DFT results

Y2PtPd3In2 (P3m1, trigonal), germanium replacing indium (next to 6 Pd), 1 in 8 / DFT-PBEsol / density of states within about 0.4 eV of the Fermi energy 0.538 states/eV per atom
NbMn4In (F-43m, cubic), mercury replacing indium, 1 in 4 / DFT-PBEsol / cell parameter a 6.780 angstrom / average distance from the dopant site to its 16 nearest neighbors 2.838 angstrom / ΔV_atom/V_atom -0.120 %